DFT results

PBEsol run on orthorhombic Ga4NP2Sb (Pmm2, #25), neutral Sb monovacancy, calculated in a cell of 32 atoms finished: density of states within about 0.4 eV of the Fermi energy = 0.157 states/eV per atom
PBEsol run on thortveitite-type In2Si2O7, Ga at the Si position, substituted fraction x = 1/8 finished: substitution energy E_sub = 5.67 eV
PBEsol run on hexagonal PtPd3 (P-6m2, #187) finished: density of states within about 0.4 eV of the Fermi energy = 1.700 states/eV per atom
r2SCAN run on rhombohedral Ni4Ga3Ge (R3, #146), neutral N interstitial, calculated in a cell of 32 atoms finished: density of states within about 0.4 eV of the Fermi energy = 0.312 states/eV per atom
MS1 run on orthorhombic InGa3N2As2 (Cmm2, #35), O at the N position, substituted fraction x = 1/8 finished: density of states within about 0.4 eV of the Fermi energy = 0.090 states/eV per atom
PET-OMat-S (machine-learned potential) run on monoclinic AgZnGaS3 (Cm, #8), P at the S position (next to 1 Ag, 1 Ga and 2 Zn), substituted fraction x = 1/18 finished: substitution energy E_sub = 1.49 eV
EAM (force field) run on rhombohedral Pd7Ag6 (R-3m, #166) finished: minimum optical phonon frequency ω_min at the Γ point (imaginary modes negative) = 37.90 cm⁻¹
PBEsol run on columbite-type SnO2, B at the Sn position, substituted fraction x = 1/8 finished: net μ_spin per cell = 1 μB, largest single-site spin moment (m_max) = 0.463 μB
PET-OMat-S (machine-learned potential) run on orthorhombic Ca3In3Sn2 (Cmcm, #63), (010) surface, film thickness 11.6 Å finished: surface energy per unit area = 0.39 J/m2
OFR2 run on BaAg3In4 (P4/mmm) finished: density of states within about 0.4 eV of the Fermi energy = 0.433 states/eV per atom
SOGGA11-X run on CuInAl4O8 (F-43m), neutral F interstitial, 28-atom cell (remark: doubtful) finished: theoretical largest spacing between adjacent energy levels near the Fermi level = 4.158 eV, theoretical occupied-unoccupied gap = 4.158 eV
r2SCAN run on L10 VIr (P4/mmm), Co substituting for V, 1 in 16 finished: length of lattice vector a = 2.734 Å, c-axis length = 3.634 Å, ⟨d_NN⟩ (dopant site, 12-fold coordination) = 2.646 Å, lattice volume change on a per-atom basis = -0.435 %
optPBE-vdW run on orthorhombic ordered Cd0.5Zn0.5O (Pna21, #33), (100) surface, film thickness 5.9 Å finished: VBM depth below vacuum = 5.71 eV
r²SCAN+rVV10 run on trigonal RbLiRuF6 (P312, #149), (11-20) surface, film thickness 10.6 Å finished: net spin moment = 0.33 Bohr magnetons per atom
r2SCAN run on tetragonal TiNbCo4Al2 (P-4m2, #115), Ta at the Ti position, substituted fraction x = 1/4 finished: density of states within about 0.4 eV of the Fermi energy = 0.785 states/eV per atom
r2SCAN run on Ga6P5Sb (P3m1), neutral Ga vacancy (site 5 of 6), 48-atom cell, from the pure elements (remark: doubtful) finished: defect formation energy = 3.57 eV